Relaxed structures from a DFT study of a Ga vacancy near the interface of Al2O3 on As-terminated In0.5Ga0.5As(001)

They can include metastable forms and reference structures, such as a clean host or a free molecule. Learned potentials proposed many of the starting structures, and made any amorphous part.

A periodic cell (Al58As56Ga23H4In24O81, charge -3), relaxed in r2SCAN:
246
Lattice="11.849 0 0 0 11.7451 0 -0.5169 -0.4714 31.2563" pbc="T T T"
As 0.947 0.746 0.214
As 7.935 2.068 0.224
As 4.125 4.658 0.176
As 8.123 7.736 0.239
As 10.658 4.813 0.389
H 5.238 5.676 0.376
As 0.679 6.493 0.511
As 3.476 9.352 0.625
As 9.615 9.691 0.636
In 11.806 2.745 1.597
In 5.78 8.696 1.595
Ga 2.654 11.463 1.62
In 5.722 2.904 1.732
Ga 8.541 -0.009 1.77
Ga 9.001 5.918 1.847
Ga 2.63 5.673 1.914
In 11.688 8.598 1.928
As 4.104 1.275 3.045
As 10.096 1.368 3.129
As 7.391 4.407 3.119
As 4.19 7.142 3.185
As 7.267 10.156 3.214
As 1.424 4.095 3.324
As 1.401 10.134 3.313
As 10.127 7.248 3.519
Ga 8.695 2.816 4.617
Ga 2.848 2.706 4.745
In 5.704 5.674 4.747
Ga 2.816 8.618 4.682
In 5.676 11.639 4.692
In 11.619 11.627 4.733
In 11.717 5.625 4.832
Ga 8.659 8.724 4.805
As 7.33 1.36 6.109
As 4.142 10.097 6.144
As 1.444 1.278 6.194
As 4.163 4.179 6.221
As 10.027 4.192 6.196
As 1.456 7.194 6.17
As 7.285 7.202 6.186
As 10.05 10.164 6.221
Ga 8.698 -0.088 7.645
In 5.692 2.652 7.75
In -0.094 2.849 7.712
Ga 2.691 5.658 7.674
Ga 8.656 5.709 7.652
In 5.717 8.665 7.705
In 11.679 8.651 7.673
Ga 2.876 11.579 7.692
As 10.105 1.322 9.101
As 7.285 4.256 9.126
As 4.123 7.131 9.098
As 10.041 7.175 9.108
As 1.423 10.131 9.127
As 7.35 10.168 9.108
As 3.994 1.362 9.226
As 1.567 4.155 9.211
In 5.694 -0.106 10.528
Ga 8.725 2.804 10.538
In -0.153 5.633 10.474
Ga 2.77 8.6 10.566
Ga 8.703 8.691 10.577
In -0.086 -0.055 10.659
In 5.61 5.63 10.684
As 1.596 1.543 11.856
As 7.333 1.392 12.022
As 3.95 4.074 11.98
As 1.37 7.131 12.024
As 7.29 7.192 11.994
As 4.172 10.059 12.009
As 10.105 10.169 12.034
As 10.113 4.19 12.053
Ga 2.718 -0.106 13.253
Ga 8.675 5.695 13.377
Ga 8.755 -0.027 13.454
In -0.075 2.676 13.512
In 5.727 2.908 13.488
Ga 2.756 5.616 13.454
In -0.168 8.646 13.498
In 5.737 8.619 13.575
As 4.145 1.233 14.779
As 1.451 10.239 14.836
As 9.978 7.127 14.87
As 7.423 10.243 14.879
As 7.325 4.398 15.042
As 3.998 7.109 14.976
As 10.151 1.331 15.118
As 1.395 4.21 15.134
In 5.631 -0.221 16.327
Ga 2.847 8.849 16.315
Ga 8.8 8.768 16.306
Ga 2.782 2.493 16.396
Ga 8.712 2.906 16.404
In 11.549 5.756 16.449
In 5.551 5.704 16.565
In -0.095 11.491 16.599
As 0.743 7.951 17.531
As 6.593 7.971 17.528
H 8.434 0.313 17.719
As 7.332 1.355 17.727
As 2.109 0.574 17.811
As 4.561 3.471 17.806
As 10.638 9.446 17.945
As 4.702 9.625 17.917
As 9.984 4.521 18.248
H 1.04 7.633 18.987
Al 2.984 3.977 19.421
O 9.601 -0.235 19.758
Al -0.186 3.769 19.85
O 1.391 4.69 19.754
O 6.89 5.892 19.839
Al 6.927 7.842 19.904
O -0.009 1.98 19.979
Al 8.65 5.708 19.963
Al 1.57 1.073 20.086
Al 7.475 1.745 20.13
O 6.948 9.603 20.214
O 4.493 0.402 20.333
O 8.776 7.483 20.413
Al 10.4 1.063 20.494
O 9.131 2.337 20.53
Al 8.315 10.678 20.515
Al 5.58 10.82 20.518
O 3.812 5.184 20.556
Al 4.518 2.044 20.659
O 2.716 2.541 20.695
O 6.149 2.826 20.69
O 7.1 0.178 20.897
Al 5.477 5.747 20.869
Al 2.124 5.864 21.03
O 5.456 7.511 21.089
O 1.133 -0.086 21.309
O 2.628 7.542 21.4
O 11.149 3.871 21.596
O 8.751 4.966 21.608
O 0.38 6.409 21.601
Al 9.845 8.263 21.649
O -0.306 8.914 21.842
O 9.128 9.889 21.884
Al 9.337 3.331 22.016
Al 4.148 8.332 21.986
O 4.72 10.05 21.974
O 10.496 0.751 22.283
Al 6.196 3.334 22.442
O 6.246 5.14 22.408
Al 1.079 7.872 22.381
Al 0.65 10.419 22.373
O 4.439 2.689 22.458
O 1.992 4.784 22.492
Al 2.715 3.194 22.641
Al 0.192 4.999 22.62
O 7.811 2.567 22.667
Al 7.932 5.913 22.907
O 9.297 7.178 22.986
O 1.929 9.416 23.032
Al 9.744 10.888 23.201
Al 11.426 1.866 23.317
O 1.249 2.447 23.277
Al 4.798 10.997 23.53
O 5.894 0.757 23.744
O 10.111 3.009 23.68
O 4.105 7.733 23.699
O 11.408 10.736 23.823
O 8.472 0.034 24.008
Al 7.472 1.493 24.019
O 3.534 0.532 24.083
O 1.242 7.311 24.078
O 7.096 7.074 24.217
O 6.118 3.161 24.303
O 11.446 5.186 24.306
O 6.135 10.014 24.334
Al 4.634 1.964 24.402
O 8.32 4.871 24.38
Al 2.589 8.58 24.548
O 9.062 9.444 24.532
O 3.232 3.306 24.586
Al 8.818 7.724 24.619
Al 5.397 7.193 24.761
O 3.773 9.986 24.821
Al 9.963 4.307 24.898
Al 7.714 10.447 24.934
O -0.002 1.409 24.988
Al 6.682 4.636 25.088
Al 1.552 2.411 25.17
O 5.12 5.49 25.249
Al 0.83 6.087 25.302
Al -0.119 -0.269 25.391
Al 3.029 -0.28 25.642
O 7.896 1.672 25.81
Al 3.605 4.618 25.781
O 2.49 5.911 25.919
O 1.368 10.749 25.918
O 9.58 6.965 25.951
Al 5.318 9.86 25.958
O 4.94 1.984 26.241
O 0.992 3.703 26.205
O 2.466 1.316 26.257
O 5.326 8.102 26.29
O 2.255 8.448 26.309
O 9.864 3.464 26.446
O 10.332 0.059 26.473
Al 9.523 1.677 26.603
O 7.106 10.256 26.57
O 6.824 4.101 26.737
Al 6.55 2.339 26.762
O 0.309 6.726 26.872
O 4.421 11.123 26.851
Al 10.599 7.55 27.235
O 11.156 9.255 27.25
Al 1.154 9.565 27.33
O 3.508 3.865 27.43
Al 3.502 2.043 27.519
Al 2.147 6.983 27.466
Al 1.116 3.674 27.948
Al 5.207 7.626 28.026
Al 10.633 10.828 27.98
O 3.841 6.53 28.231
Al 7.697 10.017 28.234
Al 9.7 3.711 28.314
Al 6.765 4.862 28.329
O 8.428 8.466 28.337
O 9.381 1.938 28.37
O 6.896 2.025 28.422
O 6.597 6.597 28.392
O 0.475 11.138 28.353
O 1.854 2.14 28.588
O 1.78 8.452 28.646
Al 4.752 11.223 28.622
O 11.367 4.105 28.661
O 8.472 4.925 28.741
O 1.683 5.312 28.674
O 9.049 11.12 28.693
O 10.362 6.757 28.826
O 4.703 9.165 28.754
O 4.459 1.344 28.879
Al 3.628 4.894 28.968
O 6.547 11.165 28.984
Al 8.456 6.872 29.099
Al 7.992 0.806 29.212
O 5.431 4.11 29.187
O 2.978 11.042 29.154
Al 1.557 0.469 29.343
Al -0.085 5.719 29.381
Al 3.065 9.28 29.581
Al 5.665 2.367 29.712
H 9.558 9.42 30.47

A periodic cell (Al58As56Ga23H4In24O81, charge -2, net moment 1 μB), relaxed in r2SCAN:
246
Lattice="11.849 0 0 0 11.7451 0 -0.5169 -0.4714 31.2563" pbc="T T T"
As 0.939 0.749 0.214
As 7.936 2.071 0.227
As 4.127 4.682 0.185
As 8.117 7.738 0.244
As 10.649 4.822 0.391
H 5.235 5.705 0.383
As 0.672 6.495 0.503
As 3.471 9.357 0.627
As 9.605 9.696 0.637
In 11.802 2.752 1.586
In 5.782 8.709 1.58
Ga 2.648 11.469 1.613
In 5.719 2.925 1.712
Ga 8.528 -0.002 1.759
Ga 2.623 5.689 1.909
Ga 9.001 5.93 1.851
In 11.685 8.602 1.909
As 4.104 1.289 3.03
As 10.084 1.378 3.12
As 7.387 4.418 3.114
As 4.184 7.165 3.182
As 7.257 10.166 3.215
As 1.416 4.106 3.317
As 1.391 10.137 3.306
As 10.126 7.266 3.519
Ga 8.689 2.828 4.603
Ga 2.848 2.712 4.717
In 5.712 5.702 4.725
Ga 2.806 8.629 4.677
In 11.592 11.622 4.707
In 5.665 11.655 4.677
In 11.713 5.636 4.817
Ga 8.651 8.738 4.796
As 7.325 1.365 6.102
As 4.137 10.115 6.143
As 1.419 1.287 6.157
As 4.165 4.199 6.186
As 10.018 4.211 6.186
As 1.45 7.198 6.171
As 7.283 7.22 6.188
As 10.036 10.174 6.224
Ga 8.688 -0.074 7.647
Ga 2.727 5.673 7.646
Ga 8.656 5.724 7.648
Ga 2.79 11.567 7.648
In 5.723 2.73 7.707
In -0.122 2.833 7.678
In 5.707 8.677 7.701
In 11.671 8.657 7.663
As 4.069 1.304 9.127
As 10.102 1.322 9.1
As 1.556 4.158 9.149
As 7.293 4.281 9.136
As 4.13 7.134 9.095
As 10.054 7.173 9.11
As 1.404 10.133 9.13
As 7.329 10.187 9.108
Ga 8.729 2.809 10.529
In -0.142 5.625 10.521
Ga 2.772 8.602 10.55
In 5.708 -0.108 10.631
Ga 8.7 8.698 10.598
In -0.096 -0.051 10.67
In 5.609 5.642 10.698
As 1.604 1.539 11.843
As 7.348 1.419 12.043
As 3.951 4.071 11.967
As 1.386 7.138 12.024
As 7.293 7.195 12.001
As 4.155 10.049 12.024
As 10.102 10.173 12.041
As 10.111 4.18 12.058
Ga 2.707 -0.104 13.27
Ga 8.677 5.697 13.393
Ga 8.762 -0.023 13.476
In -0.063 2.675 13.52
In 5.721 2.924 13.509
Ga 2.769 5.611 13.459
In -0.17 8.643 13.504
In 5.745 8.619 13.595
As 4.146 1.233 14.777
As 1.447 10.233 14.839
As 9.982 7.128 14.873
As 7.424 10.25 14.887
As 4.003 7.107 14.972
As 10.161 1.333 15.124
As 1.401 4.214 15.128
As 7.33 4.402 15.051
In 5.629 -0.215 16.339
Ga 2.853 8.848 16.314
Ga 8.8 8.768 16.314
Ga 2.787 2.498 16.395
Ga 8.719 2.911 16.421
In 11.551 5.755 16.455
In 5.548 5.706 16.575
In -0.091 11.489 16.61
As 0.751 7.949 17.527
As 6.595 7.97 17.526
H 8.433 0.309 17.722
As 7.334 1.355 17.732
As 2.116 0.575 17.805
As 4.563 3.48 17.792
As 10.644 9.443 17.947
As 4.699 9.619 17.907
As 9.988 4.516 18.245
H 1.054 7.634 18.982
Al 2.992 3.97 19.425
O 9.604 -0.239 19.751
O 1.397 4.682 19.752
O 6.889 5.891 19.833
Al -0.179 3.761 19.851
Al 6.928 7.841 19.906
O -0.005 1.972 19.975
Al 8.648 5.707 19.964
Al 1.573 1.066 20.085
Al 7.474 1.744 20.142
O 6.947 9.606 20.208
O 4.501 0.39 20.327
O 8.777 7.482 20.408
Al 10.402 1.058 20.494
O 9.133 2.336 20.525
Al 8.321 10.676 20.515
Al 5.593 10.82 20.544
O 3.816 5.178 20.557
Al 4.516 2.024 20.685
O 2.724 2.531 20.688
O 6.138 2.819 20.692
O 7.108 0.175 20.908
Al 5.479 5.746 20.869
Al 2.127 5.858 21.032
O 5.458 7.511 21.087
O 1.14 -0.097 21.303
O 2.631 7.535 21.403
O 11.149 3.869 21.592
O 8.751 4.964 21.604
O 0.382 6.405 21.598
Al 9.849 8.257 21.649
O -0.303 8.908 21.845
O 9.131 9.882 21.881
Al 9.339 3.328 22.013
Al 4.15 8.326 21.992
O 4.725 10.045 21.983
O 10.499 0.746 22.28
Al 6.194 3.333 22.446
O 6.247 5.137 22.407
Al 1.081 7.864 22.386
Al 0.654 10.414 22.373
O 4.436 2.679 22.468
O 1.989 4.776 22.492
Al 0.19 4.997 22.619
O 7.808 2.563 22.66
Al 2.715 3.191 22.659
Al 7.933 5.91 22.908
O 9.299 7.173 22.985
O 1.931 9.408 23.036
Al 9.745 10.874 23.206
Al 11.423 1.858 23.321
O 1.249 2.435 23.283
Al 4.799 10.989 23.541
O 5.896 0.752 23.745
O 10.109 3.005 23.675
O 4.109 7.728 23.703
O 11.412 10.737 23.822
O 8.474 0.029 24.006
Al 7.475 1.487 24.015
O 3.536 0.526 24.089
O 1.244 7.299 24.082
O 7.099 7.073 24.216
O 6.119 3.157 24.304
O -0.403 5.179 24.306
O 6.136 10.008 24.342
Al 4.636 1.956 24.407
O 8.32 4.867 24.379
O 9.064 9.443 24.529
O 3.231 3.304 24.589
Al 8.82 7.721 24.617
Al 2.591 8.572 24.552
Al 5.402 7.191 24.765
O 3.773 9.98 24.828
Al 9.963 4.301 24.894
Al 7.715 10.446 24.939
O -0.013 1.412 24.999
Al 6.685 4.631 25.092
Al 1.547 2.409 25.176
O 5.125 5.487 25.251
Al 0.834 6.07 25.308
Al -0.119 -0.271 25.393
Al 3.028 -0.285 25.647
O 7.9 1.668 25.807
Al 3.611 4.615 25.784
O 2.497 5.91 25.925
O 1.366 10.748 25.925
O 9.58 6.965 25.953
Al 5.319 9.856 25.964
O 4.941 1.978 26.244
O 0.994 3.709 26.208
O 2.464 1.314 26.259
O 5.33 8.097 26.297
O 2.252 8.445 26.312
O 9.866 3.46 26.444
O 10.329 0.049 26.474
Al 9.528 1.671 26.598
O 7.108 10.257 26.575
O 6.824 4.096 26.741
Al 6.554 2.333 26.757
O 0.313 6.712 26.881
O 4.42 11.119 26.857
Al 10.605 7.543 27.232
O 11.156 9.248 27.253
Al 1.152 9.561 27.332
O 3.513 3.86 27.433
Al 3.504 2.04 27.518
Al 2.153 6.983 27.465
Al 1.115 3.669 27.951
Al 5.211 7.623 28.032
Al 10.631 10.82 27.98
O 3.843 6.529 28.238
Al 7.694 10.018 28.24
Al 9.7 3.709 28.305
Al 6.764 4.853 28.334
O 9.382 1.934 28.367
O 6.898 2.022 28.421
O 6.597 6.588 28.402
O 8.415 8.466 28.352
O 0.471 11.132 28.36
O 1.853 2.136 28.591
O 1.779 8.447 28.65
Al 4.752 11.22 28.626
O 11.365 4.104 28.664
O 8.472 4.918 28.745
O 1.688 5.301 28.682
O 9.05 11.116 28.7
O 10.358 6.756 28.825
O 4.705 9.162 28.762
O 4.457 1.341 28.883
Al 3.625 4.891 28.967
O 6.547 11.168 28.991
Al 8.451 6.866 29.093
Al 7.997 0.806 29.206
O 5.43 4.103 29.196
O 2.976 11.039 29.16
Al 1.555 0.466 29.34
Al -0.081 5.723 29.365
Al 3.065 9.278 29.58
Al 5.667 2.36 29.703
H 9.531 9.428 30.468

A periodic cell (Al58As56Ga23H4In24O81, charge -1), relaxed in r2SCAN:
246
Lattice="11.849 0 0 0 11.7451 0 -0.5169 -0.4714 31.2563" pbc="T T T"
As 0.94 0.741 0.225
As 7.939 2.067 0.234
As 4.131 4.692 0.191
As 8.122 7.734 0.254
As 10.649 4.825 0.398
H 5.237 5.717 0.39
As 0.672 6.494 0.496
As 3.476 9.361 0.635
As 9.608 9.696 0.64
In 11.8 2.751 1.58
In 5.794 8.71 1.564
Ga 2.653 11.469 1.622
In 5.723 2.933 1.698
Ga 8.527 -0.002 1.753
Ga 2.623 5.695 1.903
Ga 9.006 5.932 1.86
In 11.695 8.602 1.894
As 4.108 1.298 3.029
As 10.082 1.379 3.12
As 7.39 4.417 3.117
As 4.186 7.173 3.175
As 7.256 10.167 3.217
As 1.418 4.107 3.312
As 1.391 10.13 3.312
As 10.135 7.277 3.521
Ga 8.69 2.829 4.602
Ga 2.849 2.717 4.71
In 5.72 5.712 4.712
Ga 2.81 8.624 4.68
In 11.587 11.618 4.694
In 5.662 11.656 4.666
In 11.717 5.637 4.805
Ga 8.653 8.744 4.792
As 1.421 1.279 6.143
As 7.324 1.359 6.098
As 4.14 10.121 6.143
As 4.18 4.202 6.175
As 10.022 4.221 6.184
As 1.45 7.188 6.18
As 7.288 7.221 6.184
As 10.035 10.178 6.225
Ga 8.685 -0.071 7.649
Ga 2.769 5.676 7.642
In 5.724 2.725 7.706
In -0.126 2.809 7.661
Ga 8.655 5.726 7.654
In 5.71 8.681 7.693
In 11.673 8.662 7.66
Ga 2.792 11.578 7.651
As 4.048 1.333 9.126
As 10.096 1.327 9.099
As 1.514 4.198 9.124
As 7.287 4.286 9.131
As 4.138 7.147 9.098
As 10.052 7.184 9.106
As 1.4 10.14 9.124
As 7.322 10.191 9.104
Ga 8.724 2.82 10.525
Ga 2.766 8.616 10.548
In 5.695 -0.09 10.632
In -0.163 5.649 10.573
Ga 8.692 8.708 10.619
In -0.103 -0.049 10.671
In 5.611 5.649 10.703
As 1.591 1.557 11.823
As 3.929 4.079 11.937
As 7.343 1.427 12.031
As 1.391 7.153 12.028
As 7.288 7.203 12.005
As 4.148 10.064 12.014
As 10.094 10.184 12.043
As 10.098 4.182 12.065
Ga 2.694 -0.087 13.269
Ga 8.665 5.705 13.413
Ga 8.754 -0.007 13.492
In -0.068 2.677 13.532
In 5.711 2.933 13.503
Ga 2.77 5.612 13.47
In -0.181 8.655 13.518
In 5.738 8.635 13.6
As 4.136 1.248 14.765
As 1.442 10.245 14.832
As 9.975 7.138 14.878
As 7.415 10.261 14.886
As 7.315 4.407 15.05
As 3.999 7.12 14.963
As 10.151 1.344 15.132
As 1.392 4.225 15.123
In 5.618 -0.198 16.345
Ga 8.789 8.78 16.322
Ga 2.849 8.86 16.309
Ga 2.786 2.517 16.395
Ga 8.71 2.925 16.439
In 11.545 5.765 16.464
In -0.094 -0.246 16.617
In 5.535 5.718 16.578
As 0.748 7.962 17.52
As 6.587 7.98 17.522
H 8.421 0.317 17.719
As 7.323 1.364 17.74
As 2.118 0.588 17.794
As 4.562 3.498 17.778
As 10.64 9.454 17.948
As 4.687 9.624 17.895
As 9.985 4.519 18.243
H 1.058 7.657 18.973
Al 2.996 3.973 19.428
O 9.601 -0.232 19.744
O 1.398 4.684 19.75
O 6.883 5.901 19.827
Al -0.176 3.764 19.853
Al 6.923 7.85 19.907
O -0.005 1.975 19.969
Al 8.64 5.715 19.965
Al 1.574 1.071 20.082
Al 7.469 1.752 20.156
O 6.944 9.617 20.2
O 4.504 0.387 20.321
O 8.774 7.49 20.404
Al 10.401 1.062 20.493
O 9.132 2.343 20.521
Al 8.323 10.682 20.515
O 3.816 5.18 20.557
Al 5.602 10.829 20.569
Al 4.509 2.013 20.714
O 2.73 2.53 20.678
O 6.124 2.82 20.696
O 7.112 0.181 20.921
Al 5.476 5.754 20.871
Al 2.126 5.86 21.034
O 5.455 7.52 21.086
O 1.143 -0.096 21.294
O 2.631 7.537 21.403
O 11.147 3.875 21.589
O 8.746 4.969 21.602
O 0.382 6.408 21.598
Al 9.848 8.26 21.65
O -0.304 8.912 21.842
O 9.13 9.885 21.879
Al 9.337 3.334 22.011
Al 4.146 8.332 21.996
O 4.728 10.05 21.992
O 10.499 0.75 22.276
O 6.244 5.143 22.405
Al 1.08 7.869 22.385
Al 0.655 10.418 22.369
O 4.429 2.678 22.479
Al 6.189 3.34 22.45
O 1.987 4.779 22.494
Al 0.187 5.002 22.621
O 7.804 2.567 22.654
Al 2.712 3.2 22.683
Al 7.931 5.914 22.911
O 9.296 7.176 22.984
O 1.933 9.412 23.033
Al 9.743 10.871 23.208
Al 11.419 1.858 23.325
O 1.245 2.434 23.289
Al 4.798 10.991 23.552
O 5.895 0.756 23.743
O 10.107 3.009 23.673
O 4.106 7.731 23.706
O 11.413 10.741 23.819
O 8.475 0.033 24.007
Al 7.475 1.491 24.012
O 3.535 0.527 24.098
O 1.239 7.307 24.084
O 7.097 7.075 24.219
O 6.118 3.161 24.307
O -0.403 5.182 24.31
Al 4.636 1.957 24.414
O 8.318 4.87 24.38
O 6.137 10.014 24.35
O 9.064 9.448 24.528
O 3.227 3.305 24.596
Al 8.817 7.726 24.618
Al 2.588 8.578 24.553
Al 5.4 7.195 24.769
O 3.772 9.981 24.835
Al 9.962 4.304 24.894
Al 7.717 10.453 24.945
O -0.021 1.412 25.003
Al 6.684 4.636 25.096
Al 1.54 2.405 25.186
O 5.121 5.49 25.255
Al 0.828 6.082 25.31
Al -0.123 -0.274 25.394
Al 3.026 -0.285 25.654
O 7.902 1.671 25.806
Al 3.609 4.619 25.788
O 2.489 5.908 25.929
O 1.363 10.748 25.93
O 9.576 6.972 25.955
Al 5.321 9.858 25.972
O 4.942 1.977 26.248
O 0.988 3.699 26.221
O 2.462 1.312 26.267
O 5.332 8.099 26.303
O 2.248 8.445 26.314
O 9.865 3.463 26.443
O 10.327 0.046 26.478
Al 9.532 1.672 26.595
O 7.111 10.261 26.582
O 6.823 4.098 26.744
Al 6.556 2.335 26.756
O 0.309 6.711 26.893
O 4.418 11.118 26.866
Al 10.601 7.547 27.235
O 11.155 9.249 27.259
Al 1.15 9.56 27.335
O 3.516 3.86 27.436
Al 3.505 2.04 27.522
Al 2.155 6.984 27.466
Al 1.111 3.663 27.961
Al 5.214 7.623 28.036
Al 10.631 10.823 27.984
O 3.844 6.529 28.24
Al 7.693 10.021 28.246
Al 9.698 3.711 28.299
Al 6.763 4.851 28.338
O 9.384 1.935 28.366
O 6.901 2.026 28.422
O 6.597 6.586 28.412
O 8.408 8.468 28.366
O 0.471 11.131 28.369
O 1.854 2.135 28.602
Al 4.753 11.221 28.632
O 11.361 4.106 28.672
O 1.69 5.298 28.688
O 1.781 8.446 28.655
O 9.052 11.117 28.709
O 8.471 4.917 28.752
O 10.352 6.759 28.828
O 4.708 9.161 28.772
O 4.456 1.342 28.888
Al 3.626 4.892 28.965
O 6.548 11.174 28.999
Al 8.448 6.863 29.091
Al 8.002 0.809 29.202
O 5.429 4.103 29.204
O 2.979 11.039 29.173
Al 1.557 0.464 29.344
Al -0.077 5.731 29.348
Al 3.066 9.277 29.582
Al 5.669 2.358 29.699
H 9.517 9.432 30.468

A periodic cell (Al58As56Ga23H4In24O81, charge -1), relaxed in r2SCAN:
246
Lattice="11.849 0 0 0 11.7451 0 -0.5169 -0.4714 31.2563" pbc="T T T"
As 0.945 0.714 0.23
As 4.125 4.648 0.194
As 7.955 2.053 0.255
As 8.122 7.712 0.256
As 10.64 4.777 0.4
H 5.234 5.666 0.413
As 0.66 6.455 0.522
As 3.475 9.318 0.631
As 9.61 9.666 0.649
In 11.798 2.714 1.596
In 5.784 8.675 1.586
Ga 2.657 11.428 1.621
In 5.72 2.877 1.724
Ga 8.538 11.71 1.773
Ga 2.617 5.649 1.916
Ga 8.997 5.884 1.86
In 11.68 8.562 1.925
As 4.11 1.244 3.044
As 10.089 1.34 3.136
As 7.384 4.37 3.126
As 4.183 7.121 3.182
As 7.265 10.125 3.218
As 1.419 4.063 3.322
As 1.397 10.094 3.307
As 10.124 7.218 3.527
Ga 8.683 2.777 4.612
Ga 2.853 2.674 4.721
In 5.693 5.642 4.724
Ga 2.803 8.58 4.669
In 5.679 11.606 4.683
In 11.618 11.592 4.705
In 11.708 5.583 4.816
Ga 8.65 8.691 4.792
As 7.327 1.32 6.127
As 4.12 10.075 6.128
As 1.442 1.247 6.166
As 4.166 4.141 6.208
As 10.023 4.147 6.191
As 1.461 7.134 6.167
As 7.276 7.161 6.168
As 10.06 10.127 6.2
Ga 8.643 5.662 7.611
In 5.689 8.625 7.646
In 11.672 8.595 7.625
Ga 8.723 11.614 7.618
In 5.67 2.613 7.741
In -0.068 2.824 7.673
Ga 2.699 5.595 7.657
Ga 2.882 11.583 7.656
As 7.338 10.117 9.032
As 10.142 1.299 9.096
As 7.293 4.203 9.106
As 4.121 7.088 9.074
As 10.025 7.127 9.063
As 1.444 10.08 9.076
As 3.956 1.345 9.243
As 1.571 4.104 9.214
In 5.748 -0.098 10.419
In -0.146 5.615 10.409
Ga 8.737 2.764 10.516
Ga 2.748 8.543 10.518
Ga 8.607 8.582 10.484
In 5.574 5.544 10.631
In 11.615 11.417 10.557
As 7.293 7.062 11.945
As 4.337 9.929 11.874
As 7.316 1.394 11.987
As 3.911 4.019 11.962
As 10.16 4.146 12.01
As 1.337 7.122 11.985
As 9.909 10.059 11.976
As 1.091 0.603 12.716
Ga 3.275 -0.194 13.256
Ga 8.695 -0.031 13.417
Ga 2.749 5.624 13.376
Ga 8.704 5.633 13.359
In 11.554 8.6 13.378
In 5.768 2.961 13.452
In 5.849 8.552 13.531
In -0.201 2.758 13.71
As 1.144 10.503 14.535
As 4.274 1.287 14.848
As 3.959 7.193 14.841
As 9.96 7.101 14.855
As 7.417 10.24 14.863
As 7.283 4.463 15.043
As 1.437 4.242 15.127
As 9.976 1.382 15.169
Ga 2.893 8.997 16.154
Ga 8.779 8.76 16.27
In 5.724 -0.197 16.392
Ga 2.767 2.494 16.405
In 11.566 5.777 16.44
Ga 8.621 3.002 16.478
In 5.45 5.784 16.518
In -0.21 -0.133 16.6
As 0.755 8.107 17.289
As 6.565 7.995 17.502
As 2.068 0.535 17.747
As 4.545 3.552 17.725
H 8.48 0.419 17.793
As 7.329 1.406 17.822
As 4.659 9.633 17.844
As 10.619 9.492 17.855
As 10.006 4.573 18.26
H 1.283 7.964 18.706
Al 3.014 3.99 19.421
O 9.643 -0.222 19.76
O 1.415 4.707 19.755
O 6.894 5.935 19.827
Al -0.162 3.794 19.867
Al 6.922 7.883 19.896
Al 1.576 1.081 20.046
O 0.008 2.004 19.959
Al 8.651 5.752 19.977
Al 7.475 1.784 20.234
O 6.951 9.661 20.178
O 4.554 0.39 20.318
O 8.779 7.53 20.404
Al 10.423 1.087 20.509
O 9.151 2.366 20.539
Al 8.355 10.701 20.52
O 2.753 2.515 20.581
O 3.832 5.195 20.555
O 6.099 2.834 20.719
Al 5.66 10.871 20.653
Al 4.495 2.006 20.75
Al 5.485 5.783 20.869
O 7.161 0.199 20.991
Al 2.143 5.874 21.038
O 5.461 7.553 21.08
O 1.148 -0.08 21.271
O 2.644 7.555 21.397
O 11.16 3.898 21.604
O 8.75 4.997 21.611
O 0.396 6.427 21.598
Al 9.857 8.277 21.663
O -0.292 8.932 21.835
O 9.139 9.9 21.889
Al 9.348 3.364 22.028
Al 4.153 8.354 22.007
O 4.754 10.071 22.023
O 10.518 0.776 22.29
O 6.242 5.168 22.405
Al 1.094 7.893 22.378
Al 0.667 10.443 22.364
O 4.4 2.696 22.49
Al 6.174 3.368 22.466
O 2 4.807 22.508
O 7.799 2.59 22.647
Al 0.195 5.031 22.635
Al 2.725 3.255 22.797
Al 7.929 5.934 22.927
O 9.305 7.193 22.992
O 1.953 9.436 23.023
Al 9.751 10.885 23.222
Al 11.423 1.885 23.348
O 1.252 2.461 23.323
Al 4.807 11.007 23.588
O 5.899 0.781 23.74
O 10.107 3.037 23.69
O 4.115 7.745 23.71
O 11.425 10.751 23.819
O 8.485 0.055 24.015
Al 7.482 1.511 24.017
O 3.546 0.541 24.125
O 1.244 7.339 24.078
O 7.103 7.104 24.216
O 6.113 3.181 24.309
O -0.394 5.204 24.322
Al 4.648 1.964 24.448
O 8.314 4.886 24.393
O 6.152 10.047 24.377
O 9.076 9.469 24.534
O 3.239 3.325 24.633
Al 8.826 7.746 24.627
Al 2.595 8.599 24.561
Al 5.407 7.208 24.778
O 3.784 9.991 24.849
Al 9.965 4.332 24.921
O -0.02 1.412 25.017
Al 7.736 10.477 24.97
Al 6.687 4.638 25.123
Al 1.53 2.4 25.231
O 5.13 5.504 25.272
Al 0.825 6.131 25.315
Al -0.122 -0.276 25.405
Al 3.036 -0.28 25.68
O 7.901 1.684 25.814
Al 3.616 4.64 25.827
O 2.479 5.915 25.932
O 1.372 10.75 25.927
O 9.589 6.979 25.954
Al 5.34 9.866 25.998
O 2.473 1.316 26.293
O 4.954 1.987 26.268
O 0.984 3.689 26.254
O 5.342 8.108 26.31
O 2.256 8.449 26.319
O 10.325 0.051 26.485
O 9.864 3.475 26.461
Al 9.534 1.683 26.611
O 7.132 10.261 26.603
Al 6.565 2.333 26.794
O 6.826 4.097 26.765
O 0.306 6.74 26.894
O 4.434 11.128 26.88
Al 10.589 7.563 27.257
O 11.159 9.263 27.265
Al 1.155 9.565 27.343
O 3.521 3.869 27.46
Al 2.149 6.987 27.485
Al 3.51 2.047 27.556
Al 1.117 3.67 27.99
Al 5.216 7.625 28.045
Al 10.643 10.836 27.999
O 3.848 6.529 28.241
Al 9.706 3.71 28.333
Al 7.716 10.013 28.268
O 9.392 1.935 28.379
Al 6.77 4.861 28.357
O 6.604 6.596 28.413
O 8.448 8.459 28.352
O 0.487 11.144 28.362
O 6.911 2.023 28.453
O 1.868 2.141 28.627
O 11.369 4.106 28.694
O 1.688 5.317 28.696
O 1.785 8.454 28.659
O 9.066 11.116 28.729
Al 4.766 11.222 28.653
O 8.478 4.923 28.761
O 10.365 6.757 28.843
O 4.713 9.165 28.772
O 4.473 1.344 28.906
Al 3.634 4.898 28.994
O 6.561 11.162 29.014
Al 8.462 6.864 29.115
Al 8.009 0.801 29.234
O 5.441 4.108 29.22
O 2.99 11.042 29.183
Al 1.566 0.464 29.366
Al -0.076 5.728 29.384
Al 3.073 9.278 29.594
Al 5.677 2.365 29.737
H 9.549 9.393 30.484
